{"compound": "rhombohedral Sn3PtS8", "space_group": "R-3m", "system": "ε_biax = -0.8% in the (0001) plane", "method": "PBEsol", "calculated band gap [eV]": 0.9}